Computed values

crystal & symmetry & method & calculated band gap E_g [eV] \\
\hline
monoclinic AgBO2 & P21/c & HSE06 & 3.1 \\